A Zn atom (neighbours O at 1.92, 1.93 and 2.02 Å; H at 1.87 Å; nearest metal Ga at 2.93 Å; 1.87 Å from the defect) at an O vacancy holding one H (charge +1; as H on metal; the missing O was bonded to 2 In and 2 Zn; nearest metals Zn at 1.9 Å, In at 2.0 Å, In at 2.4 Å, Zn at 2.5 Å and Zn at 3.8 Å) in InGaZnO4 in the amorphous state was studied in LAK ΔSCF on r2SCAN geometries (remark: not checked against measurements; a learned potential made the glass; without the cell's charged background, about 0.2 eV higher per unit of positive charge), where its core-level Zn 2p binding-energy shift (relative to its element's mean in the defect-free film) equals 0.20 eV.